Simulation summary

Compound, System, Method, Remark, Result
clean Ru(0001), "reaction EtOH → C2H5O* + H* (by C-H scission; EtOH = ethanol), supercell area 1.01 nm², p_gas = 10 Pa", transition-state theory on r2SCAN+rVV10, this method missed its lab check on sticking probabilities; assumes that the H is carried off, "lg(r_net / s⁻¹) per site, competing pathways excluded, T = 150 °C 4.6; lg(r_net / s⁻¹) per site, competing pathways excluded, T = 250 °C 4.4; lg(r_net / s⁻¹) per site, competing pathways excluded, T = 350 °C 4.0; lg(r_net / s⁻¹) per site, competing pathways excluded, T = 450 °C 3.5"
4H-SiC (space group P6₃mc) with 1.56% of the Si atoms replaced by As (7.6×10²⁰ cm⁻³), "neutral dopant in a periodic supercell, quasi-cubic site with 4 C neighbors, undoped r2SCAN lattice parameters, 3m site symmetry, without SOC", LAK on r2SCAN geometries, "not checked against measurements; another form is close in energy, and other methods may prefer it", "Fermi energy referenced to the CBM (RBA, dopant-free host, same electron density) 0.284 eV; density of states at the Fermi energy for a rigid-band model of the pristine host with equal electron density 5.8e+21 per eV per cm³"